Calculated properties

Formula & System & Method & Remark & Result \\
\hline
Ta(NH$_{3}$)Br$_{3}$ adsorbed on the N termination of epsilon-TaN(10-11) & - & RPBE//rev-vdW-DF2 & the same calculation in rev-vdW-DF2 missed its lab check; some starts fell apart, so it may be short-lived & energy of formation from Ta(s), HBr(g), NH$_{3}$(g) and H$_{2}$(g) -5.16 eV \\
Co(CH3CH(CH3)NCHCNCH(CH3)CH3) adsorbed on Co/Si-terminated CoSi(100) precovered with 12.8 Si per nm² & 1.56 nm² cell & r2SCAN+rVV10//rev-vdW-DF2 & the same calculation in rev-vdW-DF2 missed its lab check on clean surfaces; the slab's lower magnetic state isn't used & energy of formation from Co(s), CH$_{4}$(g), NH$_{3}$(g) and H$_{2}$(g) 7.15 eV \\
SiHOC(CH$_{3}$)(CHC(CH$_{3}$)(O)) adsorbed on the Mo (321) facet & - & rev-vdW-DF2 & this method missed its lab check & formation energy w.r.t. CH$_{4}$(g) + H$_{2}$O(g) + SiH$_{4}$(g) + H$_{2}$(g) 0.66 eV \\
CH2CH adsorbed on Si-terminated ZrSi2(021) (axes c < a < b) & - & rev-vdW-DF2 & this method missed its lab check & formation energy (reference species: CH$_{4}$(g), H$_{2}$(g)) 1.34 eV \\
RuI adsorbed on Al-terminated RuAl(100) & - & r2SCAN+rVV10//rev-vdW-DF2 & the same calculation in rev-vdW-DF2 missed its lab check & formation energy, ΔE$_{form}$, using solid Ru, HI gas and H$_{2}$ gas as references -0.62 eV \\
CHNH on the Si-terminated (10-12) surface of TaSi$_{2}$ & - & r2SCAN+rVV10//rev-vdW-DF2 & the same calculation in rev-vdW-DF2 missed its lab check & reaction energy to form it from the gases CH$_{4}$, NH$_{3}$ and H$_{2}$ 1.00 eV \\
CH$_{3}$C(CH$_{2}$)CH$_{2}$ on the Al-terminated (110) surface of Al$_{3}$Ta & - & rev-vdW-DF2 & this method missed its lab check & formation energy (reference species: CH$_{4}$(g), H$_{2}$(g)) 2.62 eV \\
adsorbed CH$_{2}$NCH on Ni/Si-terminated NiSi(111) & - & rev-vdW-DF2 & this method missed its lab check & reaction energy to form it from the gases CH$_{4}$, NH$_{3}$ and H$_{2}$ 1.93 eV \\
F_O in low-density a-InGaZnO$_{4}$ (4.75 g/cm³) & where the host O had bonds of 1.82 Å to Ga and 2.15 and 2.16 Å to In, Fermi level at the bottom of the conduction band, with respect to 1/2 F$_{2}$ and 1/2 O$_{2}$ & r²SCAN & a learned potential made the glass; not checked against measurements; one site in one model & energy required to form the defect in charge state +1 -0.66 eV \\
interstitial H in amorphous Ga-Zn oxide (Ga:Zn = 1:2) & mean over 6 sites with 1 Ga + 1 Zn around the site, Fermi level at the conduction band minimum, against ½H2 & HSE06 & a learned potential made the glass; not checked against measurements & E$_{f}$ (q = -1, hydride only at q = -1) 0.58 eV \\
a-In-Ga-Zn-O (In:Ga:Zn = 1:1:2) containing an F_i defect & site occupied as fluoride at defect charge -1, F lying 2.05 and 2.36 Å from two Zn cations and 2.53 Å from one In, electron chemical potential at the CBM, ½F$_{2}$ reference state & HSE06 (relaxed in HSE06) & a learned potential made the glass; not checked against measurements; one site in one model & energy required to form the defect in charge state -1 -3.07 eV \\
nitrogen incorporated in place of oxygen in an amorphous oxide of In, Ga and Zn in the atomic ratio 3:1:2 & Fermi level at E$_{c}$, reference states 1/2 N$_{2}$ and 1/2 O$_{2}$, first shell of the O site before defect formation: Zn 1.93 Å, In 2.17 Å, Zn 2.22 Å, In 2.26 Å & HSE06 & a learned potential made the glass; not checked against measurements, and a related check on crystals missed; one site in one model & energy required to form the defect in charge state +1 5.28 eV; energy required to form the defect in charge state -1 4.41 eV \\
CH$_{2}$OH on the Si-terminated (111) surface of C54-phase TiSi$_{2}$ & - & optB88-vdW//rev-vdW-DF2 & the same calculation in rev-vdW-DF2 missed its lab check & reaction energy to form it from the gases CH$_{4}$, H$_{2}$O and H$_{2}$ 1.11 eV \\
a-In-Ga-Zn-O (In:Ga:Zn = 1:2:1) containing an F_i defect & at a site where it rests at charge -1 as a fluoride ion, with F bonded to Ga at 2.16 Å, Zn at 2.17 Å, In at 2.31 Å, Fermi level at the conduction band minimum, against ½F2 & HSE06 (relaxed in HSE06) & a learned potential made the glass; not checked against measurements; one site in one model; includes a lasting rearrangement of the glass & energy required to form the defect in charge state -1 -2.97 eV \\
adsorbed Hf(HI)NI on Hf/N-terminated HfN(100) & - & RPBE//rev-vdW-DF2 & the same calculation in rev-vdW-DF2 missed its lab check; the program warned about an electronic state & energy of formation from Hf(s), HI(g), NH$_{3}$(g) and H$_{2}$(g) -2.12 eV \\
acetylacetonato complex Rh(acac)(CO) adsorbed on the (111) face of rhodium & acac: acetylacetonate & optB88-vdW//rev-vdW-DF2 & the same calculation in rev-vdW-DF2 missed its lab check & energy of formation from Rh(s), CH$_{4}$(g), H$_{2}$O(g) and H$_{2}$(g) 5.37 eV \\